[LAK on r2SCAN geometries] amorphous phase of In-Ga-Zn-O with 3:2:1 cation stoichiometry, O atom (bonded to 2 Ga and 2 Zn; to 2 Ga and 1 Zn without the defect; 2.42 Å from the defect) at interstitial H (charge -1; as H on metal; nearest metals Ga at 1.7 Å, Zn at 1.7 Å, Ga at 2.4 Å, In at 2.9 Å and In at 2.9 Å) (remark: such values missed their lab check; a learned potential made the glass; usually not the lowest form at this charge; the sign means little, as η is near 1): ¹⁷O NMR quadrupolar coupling parameter C_Q = 3.72 MHz
[LAK on r2SCAN geometries] amorphous InGaZnO4 (cooled at 3 K/ps), O atom (bonded to 1 In, 1 Ga and 1 Zn; 2.90 Å from the defect) at interstitial H (charge +1; as a hydroxyl; nearest metals Zn at 2.3 Å, Zn at 2.4 Å, Zn at 2.5 Å, Ga at 2.6 Å and In at 2.9 Å) (remark: such values missed their lab check; a learned potential made the glass; includes a lasting rearrangement of the glass): ¹⁷O NMR quadrupolar coupling parameter C_Q = 4.50 MHz
[LAK on r2SCAN geometries] amorphous In-Ga oxide (In:Ga = 1:1), O atom (bonded to 3 In and 1 Ga; 3.51 Å from the defect) at an O vacancy holding two H (charge +2; as one H on metal and a hydroxyl; the missing O was bonded to 3 Ga; nearest metals Ga at 1.9 Å, Ga at 2.0 Å, Ga at 2.4 Å, In at 3.3 Å and Ga at 3.3 Å) (remark: such values missed their lab check; a learned potential made the glass; the sign means little, as η is near 1): ¹⁷O NMR quadrupolar coupling parameter C_Q = -1.43 MHz
[r2SCAN] amorphous phase of In-Ga-Zn-O with 1:3:2 cation stoichiometry, O atom (bonded to 1 In, 1 Ga and 1 Zn; 3.60 Å from the defect) at an O vacancy holding two H (charge 0; as two H on metals; the missing O was bonded to 1 Ga and 3 Zn; nearest metals Zn at 1.7 Å, Zn at 2.0 Å, Ga at 2.3 Å, Zn at 2.9 Å and Ga at 3.2 Å) (remark: such values missed their lab check; a learned potential made the glass): ¹⁷O NMR quadrupolar coupling parameter C_Q = 5.54 MHz, quadrupole asymmetry parameter η = 0.24
[r2SCAN] amorphous phase of In-Ga-Zn-O with 2:3:1 cation stoichiometry, O atom (bonded to 2 In, 1 Ga and 1 Zn at 1.89 to 2.30 Å), sample 3, generated by quenching, no defect introduced (remark: such values missed their lab check; a learned potential made the glass; the sign means little, as η is near 1): ¹⁷O NMR quadrupolar coupling parameter C_Q = -1.65 MHz, quadrupole asymmetry parameter η = 0.91
[r2SCAN] amorphous indium-zinc oxide (1:2 In:Zn), O atom (bonded to 2 In and 2 Zn at 1.98 to 2.24 Å), sample 6, generated by quenching, no defect introduced (remark: such values missed their lab check; a learned potential made the glass): ¹⁷O NMR quadrupolar coupling parameter C_Q = 2.42 MHz, quadrupole asymmetry parameter η = 0.52
[r2SCAN] amorphous indium-zinc oxide (1:5 In:Zn), O atom (bonded to 1 In and 3 Zn; 3.21 Å from the defect) at an O vacancy (charge +2; the missing O was bonded to 2 In and 2 Zn; nearest metals Zn at 2.0 Å, In at 2.4 Å, Zn at 2.6 Å, In at 2.9 Å and Zn at 3.3 Å) (remark: such values missed their lab check; a learned potential made the glass): ¹⁷O NMR quadrupolar coupling parameter C_Q = 2.19 MHz, quadrupole asymmetry parameter η = 0.84
[r2SCAN] amorphous Ga-Zn oxide (Ga:Zn = 1:2), O atom (neighbours Ga at 1.83 Å (which has 4 O), Ga at 1.95 Å (5 O), Zn at 2.14 Å (4 O), Zn at 2.37 Å (5 O); 2.97 Å from the defect) at an O vacancy (charge +2; the missing O was bonded to 2 Ga and 1 Zn; nearest metals Zn at 2.8 Å, Ga at 2.9 Å, Ga at 3.0 Å, Zn at 3.0 Å and Ga at 3.3 Å) (remark: such values missed their lab check; a learned potential made the glass; includes a lasting rearrangement of the glass; the sign means little, as η is near 1): ¹⁷O NMR quadrupolar coupling parameter C_Q = -3.19 MHz, quadrupole asymmetry parameter η = 0.95
[HSE06 on r2SCAN geometries] amorphous phase of In-Ga-Zn-O with 1:1:2 cation stoichiometry, O atom (bonded to 1 Ga and 2 Zn; 3.65 Å from the defect) at an O vacancy holding two H (charge +2; as one H on metal and a hydroxyl; the missing O was bonded to 1 Ga and 2 Zn; nearest metals Ga at 1.9 Å, Zn at 2.0 Å, Zn at 2.5 Å, Ga at 3.3 Å and Zn at 3.4 Å) (remark: such values missed their lab check; a learned potential made the glass): ¹⁷O NMR quadrupolar coupling parameter C_Q = -3.49 MHz
[r2SCAN] amorphous indium-gallium oxide (2:1 In:Ga), O atom (bonded to 2 In and 1 Ga; 2.92 Å from the defect) at an O vacancy holding one H (charge +1; as H on metal; the missing O was bonded to 2 In and 2 Ga; nearest metals Ga at 1.8 Å, Ga at 2.6 Å, In at 2.7 Å, Ga at 3.5 Å and Ga at 3.5 Å) (remark: such values missed their lab check; a learned potential made the glass; includes a lasting rearrangement of the glass): ¹⁷O NMR quadrupolar coupling parameter C_Q = 5.43 MHz, quadrupole asymmetry parameter η = 0.07
[HSE06 on r2SCAN geometries] amorphous phase of In-Ga-Zn-O with 2:1:2 cation stoichiometry, O atom (bonded to 1 In and 2 Zn; 2.87 Å from the defect) at interstitial H (charge +1; as a hydroxyl; nearest metals Zn at 2.3 Å, Ga at 2.5 Å, Zn at 2.5 Å, In at 2.7 Å and Ga at 2.9 Å) (remark: such values missed their lab check; a learned potential made the glass): ¹⁷O NMR quadrupolar coupling parameter C_Q = 5.97 MHz
[r2SCAN] amorphous indium-zinc oxide (1:3 In:Zn), O atom (bonded to 1 In and 3 Zn at 1.92 to 2.43 Å), sample 6, generated by quenching, no defect introduced (remark: such values missed their lab check; a learned potential made the glass): ¹⁷O NMR quadrupolar coupling parameter C_Q = 3.32 MHz, quadrupole asymmetry parameter η = 0.71
[HSE06 on r2SCAN geometries] amorphous In-Ga oxide (In:Ga = 1:5), O atom (bonded to 3 Ga; 3.63 Å from the defect) at interstitial H (charge -1; as a hydroxyl; nearest metals Ga at 2.5 Å, Ga at 2.5 Å, Ga at 2.6 Å, Ga at 2.6 Å and Ga at 3.0 Å) (remark: such values missed their lab check; a learned potential made the glass; metals trap two of the electrons, and in HSE06 such forms are almost never as stable as charge +1): ¹⁷O NMR quadrupolar coupling parameter C_Q = 5.58 MHz
[r2SCAN] amorphous gallium-zinc oxide (2:1 Ga:Zn), O atom (bonded to 2 Ga and 1 Zn; 2.79 Å from the defect) at an O vacancy holding one H (charge +1; as H on metal; the missing O was bonded to 2 Ga and 2 Zn; nearest metals Ga at 1.7 Å, Ga at 2.2 Å, Zn at 2.5 Å, Zn at 2.5 Å and Zn at 2.9 Å) (remark: such values missed their lab check; a learned potential made the glass): ¹⁷O NMR quadrupolar coupling parameter C_Q = 5.09 MHz, quadrupole asymmetry parameter η = 0.28
[r2SCAN] amorphous phase of In-Ga-Zn-O with 5:1:3 cation stoichiometry, O atom (bonded to 1 In, 1 Ga and 2 Zn; 3.28 Å from the defect) at an O vacancy holding two H (charge 0; as two H on metals; the missing O was bonded to 2 In and 2 Zn; nearest metals In at 2.1 Å, Zn at 2.3 Å, In at 2.4 Å, Zn at 2.6 Å and Zn at 3.7 Å) (remark: such values missed their lab check; a learned potential made the glass): ¹⁷O NMR quadrupolar coupling parameter C_Q = -3.38 MHz, quadrupole asymmetry parameter η = 0.51
[HSE06 on r2SCAN geometries] amorphous In-Zn oxide (In:Zn = 2:1), O atom (bonded to 3 In and 1 Zn; 3.42 Å from the defect) at an O vacancy (charge +2; the missing O was bonded to 3 In; nearest metals In at 2.1 Å, In at 2.5 Å, In at 2.8 Å, Zn at 3.0 Å and Zn at 3.3 Å) (remark: such values missed their lab check; a learned potential made the glass; includes a lasting rearrangement of the glass; the sign means little, as η is near 1): ¹⁷O NMR quadrupolar coupling parameter C_Q = 3.42 MHz